Simulation summary

According to r2SCAN+rVV10, the point defect Cl$_{\mathrm{O}}$ (site 1 of 4) in Nb$_7$BaO$_9$ (space group P4/mmm, no. 123) (1 in 18) has a substitutional energy of 3.31 eV.